First-principles data

LDA+SOC run on hexagonal iron arsenide Fe3As (No. 194) finished: total magnetic moment per atom = 1.74 μ_B/atom
HSE06 run on tetragonal Tl2PtCl5Br (No. 107), (100) surface plane, 10.4 Å thick finished: ⟨dNN⟩ = 2.562 Å, slab thickness between the outermost nuclei = 10.25 Å, smallest interatomic separation = 2.311 Å
LDA run on rhombohedral hafnium tantalum carbide HfTaC2 (No. 166), point defect W_Ta, 1 out of 7 (remark: doubtful: it includes the strain energy of another functional's geometry) finished: ΔE_sub = 1.48 eV
HSE06 run on rhombohedral B4PAsSb2 (No. 160), (11-20) surface plane, 7.0 Å thick finished: computed minimum direct band gap = 1.384 eV
r2SCAN+SOC run on orthorhombic Ti-Ta-Zn compound Ti2Ta2Zn (No. 69), (100) surface plane, 6.9 Å thick finished: density of electronic states g(E) within roughly 0.2 eV on either side of the Fermi level = 1.299 states/eV per atom
r2SCAN run on orthorhombic CaSc2SiN4 (No. 63), neutral point defect V_N (next to 4 Sc), relative to the pure elements, supercell of 48 atoms finished: formation enthalpy = 4.37 eV
rVV10 run on orthorhombic SiP2 (No. 62), sheet, 3L finished: cleavage energy = 0.42 J/m^2
HISS run on Sc2Pd2Ga (Immm) finished: computed band gap = 0.00 eV
r2SCAN run on tetragonal Ca-Cu-Bi compound CaCuBi2 (No. 129), point defect Sb_Bi (8-fold site), 1 out of 16 (remark: doubtful) finished: density of electronic states g(E) within roughly 0.4 eV on either side of the Fermi level = 0.423 states/eV per atom
MACE-MPA-0 (machine-learned potential) run on monoclinic Pt-Zn-Ga compound Pt4Zn3Ga (No. 12), point defect Al_Ga, 1 out of 4 finished: ΔE_sub = -0.87 eV
vdW-DF-cx run on trigonal TiSn2S2Se4 (No. 164), point defect Zr_Ti, 1 out of 4 (remark: doubtful: it includes the strain energy of another functional's geometry) finished: ΔE_sub = -0.80 eV
r2SCAN run on monoclinic Zr8PdPt7Sn2Ge2Si4 (No. 8) finished: V/N = 19.8 Å³ per atom
r2SCAN+D3(BJ) run on KOsOCl4 (C2/m), sheet, 1 layer (remark: doubtful) finished: total magnetic moment per atom = 0.07 μ_B/atom
optB88-vdW run on CsCl-type CoSi finished: density of electronic states g(E) within roughly 0.4 eV on either side of the Fermi level = 0.700 states/eV per atom, spin polarization around the Fermi energy = -35.96 %, maximum local spin moment = 0.493 μB
HSE06 run on tetragonal ordered In0.8Ga0.2P (No. 119), (100) surface plane, 6.1 Å thick finished: computed band gap = 1.10 eV [lab value: bulk In0.8Ga0.2P (alloy, F-43m): band gap 1.54 eV (single crystal, 300 K, direct, absorption)]
LDA run on Y6C2N (C2/m), (010) surface, 5.3 Å film finished: work function = 2.28 eV
PBEsol run on monoclinic Ni-Au-Cu compound Ni2AuCu8 (No. 12), (001) surface plane, 11.0 Å thick finished: density of electronic states g(E) within roughly 0.2 eV on either side of the Fermi level = 0.479 states/eV per atom
r2SCAN+D3(BJ) run on tetragonal Mg-Bi compound Mg8Bi (No. 139), (110) surface plane, 13.7 Å thick finished: surface energy σ = 0.94 J/m^2
SevenNet-0+D3(BJ) (machine-learned potential) run on trigonal YHBrI (No. 164) finished: V/N = 23.7 Å³ per atom
r2SCAN run on tetragonal palladium nickel germanide PdNiGe (No. 129), neutral point defect Ge_Ni, relative to the pure elements, supercell of 24 atoms finished: formation enthalpy = 3.13 eV
LDA run on Zr6GeBi2 (P-62m), (10-10) surface, 19.8 Å film finished: work function = 4.05 eV
PBEsol run on orthorhombic Ga4PAsSb2 (No. 38), neutral point defect V_Ga (next to 1 As, 1 P and 2 Sb), relative to the pure elements, supercell of 32 atoms (remark: doubtful) finished: formation enthalpy = 2.17 eV
GFN1-xTB (tight binding) run on hexagonal niobium molybdenum selenide NbMo3Se8 (No. 187) (remark: doubtful: it relaxed to a cell whose proportions differ from the given one's by over 8%) finished: density of electronic states g(E) within roughly 0.4 eV on either side of the Fermi level = 0.298 states/eV per atom
SG4 run on cubic LiCa4B3N6 (No. 229), point defect Ga_B, 1 out of 6 finished: computed largest spacing between adjacent energy levels near the Fermi level = 1.754 eV, computed gap between the highest occupied and lowest unoccupied levels = 1.754 eV
mBEEF run on trigonal cesium lead fluoride Cs2PbF6 (No. 164), (11-20) surface plane, 12.8 Å thick finished: E_vac − E_VBM = 8.59 eV
HSE06 run on SrHN (Cmcm), (100) surface, 12.9 Å film finished: electron affinity = 1.08 eV
LDA run on monoclinic Sn3Ge2S2Se8 (No. 8), sheet, 1 ML (remark: doubtful: it includes the strain energy of another functional's geometry) finished: formation enthalpy = -0.21 eV per atom
HSE06 run on monoclinic Ge4Si11C (No. 6), neutral point defect V_Si (site 8 of 11), relative to the pure elements, supercell of 32 atoms (remark: doubtful: it includes the strain energy of another functional's geometry) finished: formation enthalpy = 3.34 eV
LDA run on SbS2, point defect Bi_S (next to 1 Sb) in a sheet, 1 out of 20 (remark: doubtful: the cells may differ in a second way, such as a distortion that only some of them made, so their differences needn't come from the stated change) finished: E_vac − E_VBM = 4.89 eV
mTASK run on rhombohedral Pd-Zn-Al compound Pd3Zn2Al2 (No. 166), (10-11) surface plane, 10.8 Å thick finished: work function = 3.61 eV
rev-vdW-DF2 run on fluorite-type PtSn2, point defect Pb_Sn, 1 out of 16 (remark: doubtful: it includes the strain energy of another functional's geometry) finished: ΔE_sub = 0.37 eV
r2SCAN+rVV10 run on LiNbO3-type ZnGeO3 (R3c), Fe substituting for Zn, 1 in 8 (remark: doubtful: the run may have ended in a false, metastable or unconverged electronic or spin state) finished: net spin magnetisation per cell = 4.074 μB